DFT results

We ran r2SCAN+U on Fe₈CoZn₃O₁₆ (space group P-4m2, #115) (remark: without LO-TO splitting) and found that its highest-frequency Γ mode without LO–TO splitting is 662 cm-1.